DFT results

CoAg2Cu [Pmm2], +3% biaxial strain in the (001) plane by PET-OMat-S (machine-learned potential) → cell volume per atom 15.2 Å³/atom
MoZrP [P-62m], under biaxial strain of -0.8% in the (0001) plane by GGA-PBE → density of states at the Fermi level 0.465 states/eV per atom
InGaAl2O6 [R3], -1% biaxial strain in the (10-10) plane by GGA-PBE → E_strain 2.395 meV atom⁻¹, average in-plane normal stress (+ tensile, − compressive) -3.524 GPa
Al5C3N [P63/mmc], uniaxial [0001] strain of -2% by GGA-PBEsol → lowest zone-center optical phonon frequency (negative if imaginary) 88.96 cm^-1, mean high-frequency relative permittivity 7.225, n_∞ (orientational average) 2.688